Computed values

## Fe6GaTl in P4/mmm, +1.5% biaxial strain in the (001) plane
DFT (r2SCAN) results
volume: 13.3 Å³ per atom

## Sr5CaO6 in C2/m
rigid-ion Morse (force field) results
shear modulus (Hill average): 44.45 GPa
Young's modulus (Hill average): 112.8 GPa
Poisson's ratio (Hill average): 0.268
longitudinal speed of sound in a polycrystal: 5.386 km/s
transverse speed of sound in a polycrystal: 3.031 km/s
elastic Debye temperature: 395.0 K

## AuCoO2 in P63/mmc, -1.5% uniaxial strain along [0001]
BLYP results
calculated band gap: 0.22 eV

## Ga4Al2AsSb5 in C2
DFT (r2SCAN) results
volume: 27.9 Å³ per atom

## FeCoNi in P3m1, on the lattice of RuCoNi
DFT (r2SCAN) results
calculated band gap: 0.00 eV

## K2CdH4 in I4/mmm
DFT-PBEsol results
lowest optical phonon at the zone centre (negative if imaginary): 107.7 cm⁻¹
mean electronic relative permittivity: 4.638
long-wavelength refractive index (mean over directions): 2.154
birefringence (extraordinary less ordinary index): -0.192

## MnFeCo3PtNi2 in P2/m, +3.6% biaxial strain in the (001) plane
HSE12 results
calculated band gap: 0.00 eV

## In2PAs in P4/mmm
GFN1-xTB (tight binding) results
lowest optical phonon at the zone centre (negative if imaginary): 11.30 cm⁻¹